DFT results

We ran r2SCAN+rVV10 on a free-standing HfO2 slab (parent phase: tetragonal P42/nmc, orientation: (110), cation layers: 12) (indexed on a 3.6 × 3.6 × 5.2 Å cell, bare) (remark: not checked against measurements; it may have no barrier to the lower form; only metastable) and found that its average bond length in cation layer 1 from the surface (averaged over both surfaces) is 2.036 Å, its average bond length in cation layer 2 from the surface (averaged over both surfaces) is 2.109 Å, its average bond length in cation layer 3 from the surface (averaged over both surfaces) is 2.151 Å, its average bond length in cation layer 4 from the surface (averaged over both surfaces) is 2.155 Å, its average bond length in cation layer 5 from the surface (averaged over both surfaces) is 2.149 Å and its average bond length in cation layer 6 from the surface (averaged over both surfaces) is 2.144 Å.
When one impact of a neutral 50 eV Ar atom on dimerized Si(100) (2×1) with a single H chemisorbed on every dimer atom (incident along the normal, on a line that passes 1.92 Å from Si 1.2 Å below the top and 0.14 Å from Si 2.5 Å below the top, slab at 0 K) is calculated with r2SCAN molecular dynamics (remark: one trajectory, not a mean), the distance of closest approach between the projectile and any H atom is 2.74 Å, the distance of closest approach between the projectile and any Si atom is 1.38 Å, the maximum E_recoil over all Si atoms of the slab is 36.47 eV and the maximum E_recoil over all H atoms of the slab is 0.09 eV.
We ran DD-r2SCAN on a substitutional Fe impurity at the Ga site in beta-Ga2O3 (No. 12) (on the Ga site with 6 O neighbours at a mean 2.00 Å, net spin 4 μB at charge +1 and 5 μB at charge 0) (remark: the spin is unsure; the carrier changes its orbital on the way; such barriers missed their lab check, and real ones can be far lower) and found that its classical barrier for electron capture at charge state +1 (configuration-coordinate diagram) is 1.92 eV.
When the etch step (*O)2SiF2 + HCl(g) + H2O(g) → (*O)SiClF2 + *OH + H2O(g) (HCl breaking the Si-O back bond, with H2O as the proton's relay) on α-quartz SiO2(0001) with 9.7 geminal silanols per nm² (1.44 nm² cell) is calculated with HSE06-D3(BJ)//r2SCAN+rVV10 with a CCSD(T) cluster correction (remark: r2SCAN+rVV10 missed its lab check on barriers; a higher saddle may lie on the way; the saddle covers only a later part of the step; the saddle covers only part of the step), the reverse activation barrier with respect to the adsorbed final state is 0.61 eV.
We ran r2SCAN+rVV10//rev-vdW-DF2 on the reaction CCOH* → CCO* + H* on Rh(211) (remark: the same calculation in rev-vdW-DF2 missed its lab check; the slab's lower magnetic state isn't used) and found that its activation barrier relative to the adsorbed reactant is 1.15 eV.
We ran PBEsol on rescaled r2SCAN geometries on cleavage on the (101) plane of WSi2 (I4/mmm) (C11b structure, cut between atomic planes 0.98 Å apart, with Si outermost on both sides) (remark: not checked against measurements) and found that its relaxed cleavage energy (sum over both faces, 1×1 cell) is 4.86 J/m^2, its unrelaxed work of separation (both surfaces combined) is 5.12 J/m^2 and its peak cohesive stress in unrelaxed cleavage, approximated by the stress at r2SCAN's peak-stress opening is 40.8 GPa.
We ran PBEsol on r2SCAN geometries on a substitutional Au impurity at the Ta site in Ta2N (No. 162) (remark: not checked against measurements) and found that its defect formation energy of dissolved Au, chemical potentials fixed by bulk Au and bulk Ta is 3.41 eV.
We ran LAK on r2SCAN geometries on an O atom (bonded to 1 In and 2 Zn; to 2 In and 2 Zn without the defect; 1.88 Å from the defect) at interstitial H (charge -1; as a hydroxyl; nearest metals Zn at 2.5 Å, In at 2.5 Å, In at 2.5 Å, In at 2.7 Å and Zn at 2.9 Å) in amorphous phase of In-Ga-Zn-O with 4:2:3 cation stoichiometry (remark: such values missed their lab check; a learned potential made the glass; it may ionize in a larger cell; metals trap two of the electrons, and in HSE06 such forms are almost never as stable as charge +1) and found that its ¹⁷O QCC (C_Q) is -1.89 MHz.